{"compound": "amorphous HfO₂ with 6.7 OH/nm²", "system": "(cyclopentadienyl)tris(dimethylamido)hafnium adsorbed on a full inhibitor layer of butanoic acid (bound by nPrCOOH + OH* → C4H7O2* + H2O; 5.0 per nm²), 1.19 nm² periodic slab, gas held at 10 Pa", "method": "transition-state theory on rev-vdW-DF2//r2SCAN+rVV10", "remark": "not checked against measurements; one patch of a glass that a learned potential made; with estimated vibrations", "log10(equilibrium coverage) of the molecularly adsorbed species at 250 °C, as a fraction of sites and with reactions neglected": -9.9}
{"compound": "methylated amorphous SiO2 (a model of SiOCH), with 2.8 Si-CH3 and 1.4 OH per nm²", "system": "MoCl5 adsorbed, 1.45 nm² cell, gas at 10 Pa", "method": "transition-state theory on HSE06-D3(BJ)//r2SCAN+rVV10", "remark": "not checked against measurements; one patch of a glass that a learned potential made; the slab may have a lower form", "log10(equilibrium coverage) of the molecularly adsorbed species at 250 °C, as a fraction of sites and with reactions neglected": -6.0}